ωB97M-V//r2SCAN+rVV10 run on HfF4(-111) surface, reaction Hf* + F* + Zn(C2H5)2(g) → Hf(C2H5)* + ZnF(C2H5)(g) at a top Hf atom (originally bonded to 6 F), surface unit cell of 1.78 nm² (remark: not checked against measurements) finished: ΔE_rxn for the ligand-uptake step = 1.01 eV
HSE06-D3(BJ)//r2SCAN+rVV10 run on fluorinated m-HfO2(-111) with 18.3 F/nm², reaction HfH* + F* + H2(g) → HfH2* + HF(g) at a top Hf atom (originally bonded to 6 F; already out on the surface, 6.3 Å from its lattice site), rebuilt surface, 1.31 nm² simulation cell (remark: not checked against measurements; includes a rearrangement of the surface; the surface has many rebuilt forms, and lower ones may exist; the surface is metastable, as it has a lower form) finished: ΔE_rxn for the ligand-uptake step = 1.94 eV
r2SCAN+rVV10 run on GaF3(01-12) with one added GaF3 unit, reaction GaI* + F* + SiI4(g) → GaI2* + SiFI3(g) at the added Ga atom (originally bonded to 6 F), surface unit cell of 2.01 nm² (remark: not checked against measurements) finished: ΔE_rxn for the ligand-uptake step = -0.90 eV
HSE06-D3(BJ)//r2SCAN+rVV10 run on bare bixbyite In2O3(111) surface, reaction In* + CH3OH(g) → In(OCH3)* + H* (on O) at a top In atom (originally bonded to 5 O), surface unit cell of 1.78 nm² (remark: not checked against measurements; a state may be metastable) finished: ΔE_rxn for the ligand-uptake step = -1.45 eV
RPBE//r2SCAN+rVV10 run on β-ZrF4 (100) surface, reaction Zr* + F* + iPrOH(g) → Zr(OiPr)* + HF(g) at a top Zr atom (originally bonded to 6 F), surface unit cell of 1.54 nm² (remark: not checked against measurements) finished: ΔE_rxn for the ligand-uptake step = 0.15 eV
HSE06-D3(BJ)//r2SCAN+rVV10 run on ZnF2(101), reaction Zn* + F* + CH4(g) → Zn(CH3)* + HF(g) at a top Zn atom (originally bonded to 5 F), 1.32 nm² cell (remark: not checked against measurements) finished: ΔE_rxn for the ligand-uptake step = 1.91 eV
rev-vdW-DF2//r2SCAN+rVV10 run on CoCl2(10-14) with one added CoCl2 unit, reaction Co* + Cl* + H(Me2amd)(g) → Co(Me2amd)* + HCl(g) (Me2amd = N,N'-dimethylacetamidinate) at the added Co atom (originally bonded to 4 Cl), 1.49 nm² cell (remark: not checked against measurements; another spin state is close in energy) finished: ΔE_rxn for the ligand-uptake step = -0.57 eV
rev-vdW-DF2//r2SCAN+rVV10 run on chlorinated m-HfO2(-111) with 9.2 Cl/nm², reaction Hf* + Cl* + CH3COOH(g) → Hf(CH3COO)* + HCl(g) at a top Hf atom (originally bonded to 4 O and 3 Cl), surface unit cell of 1.31 nm² (remark: not checked against measurements; includes the strain of a crowded layer; may include a rearrangement of the surface) finished: ΔE_rxn for the ligand-uptake step = -1.18 eV
rev-vdW-DF2//r2SCAN+rVV10 run on adsorbate-free rutile-type TiO2(110), reaction Ti(Me2amd)2* + H(Me2amd)(g) → Ti(Me2amd)3* + H* (on O) (Me2amd = N,N'-dimethylacetamidinate) at a top Ti atom (originally bonded to 5 O), surface unit cell of 1.15 nm² (remark: not checked against measurements; a state may be metastable; crowded by its periodic images; sensitive to the slab's thickness) finished: ΔE_rxn for the ligand-uptake step = 0.63 eV
ωB97M-V//r2SCAN+rVV10 run on AgCl(100) surface, reaction Ag* + Cl* + CH3OH(g) → Ag(OCH3)* + HCl(g) at a top Ag atom (originally bonded to 4 Cl), surface unit cell of 1.81 nm² (remark: not checked against measurements; the whole slab distorted, so it may not be the real surface) finished: ΔE_rxn for the ligand-uptake step = 1.60 eV
r2SCAN+rVV10 run on adsorbate-free hexagonal La2O3(0001) surface, reaction LaCl3(py)* + pyridine(g) → LaCl3(py)2* (py = pyridine) at a top La atom (originally bonded to 6 O), surface unit cell of 1.20 nm² (remark: not checked against measurements; a state may be metastable) finished: ΔE_rxn for the ligand-uptake step = -0.22 eV
r2SCAN+rVV10 run on bare β-Ga2O3(010), reaction Ga(dmae)2* + Hdmae(g) → Ga(dmae)3* + H* (on O) (dmae = 2-dimethylaminoethoxide) at a top Ga atom (originally bonded to 3 O), 1.37 nm² cell (remark: not checked against measurements; a state may be metastable; crowded by its periodic images; the surface is metastable, as it has a lower form) finished: ΔE_rxn for the ligand-uptake step = -1.48 eV
rev-vdW-DF2//r2SCAN+rVV10 run on bare alpha-Al2O3(0001), reaction AlCl3(PEt3)* + PEt3(g) → AlCl3(PEt3)2* at a top Al atom (originally bonded to 3 O), surface unit cell of 1.37 nm² (remark: not checked against measurements; a state may be metastable; crowded by its periodic images) finished: ΔE_rxn for the ligand-uptake step = -0.43 eV
HSE06-D3(BJ)//r2SCAN+rVV10 run on LiF(100) surface, reaction Li* + N2H4(g) → Li(N2H4)* at a top Li atom (originally bonded to 5 F), surface unit cell of 1.18 nm² (remark: not checked against measurements) finished: ΔE_rxn for the ligand-uptake step = -0.56 eV
RPBE//r2SCAN+rVV10 run on fluorinated rutile SnO2(110), with 9.3 F per nm², reaction Sn(N2H4)* + N2H4(g) → Sn(N2H4)2* at a top Sn atom (originally bonded to 5 O and 1 F), 1.29 nm² cell (remark: not checked against measurements; a state may be metastable; sensitive to the slab's thickness) finished: ΔE_rxn for the ligand-uptake step = 0.20 eV
HSE06-D3(BJ)//r2SCAN+rVV10 run on BaF2(111), reaction BaCl* + F* + HCl(g) → BaCl2* + HF(g) at a top Ba atom (originally bonded to 7 F), 1.48 nm² cell (remark: not checked against measurements) finished: ΔE_rxn for the ligand-uptake step = -0.35 eV